barium hafnium sulfide (BaHfS$_{3}$) (Cmmm, No. 65), oxygen on the sulfur site (O$_{\mathrm{S}}$) (6-fold site), 1/18 substitution by r2SCAN meta-GGA -> substitution energy E$_{sub}$ -2.56 eV